Computed values

Cs2NaSbBr6 in Fm-3m, (311) surface by r2SCAN+rVV10 => surface energy γ 0.28 J/m^2